Simulation summary

Formula	Method	Remark	Ea along the proposed path (from the adsorbed reactant) [eV]
the reaction IrO(Cp)* → IrO* + (Cp)* on Ir(211)	RPBE//rev-vdW-DF2	no saddle, as the path falls straight to the products	0.02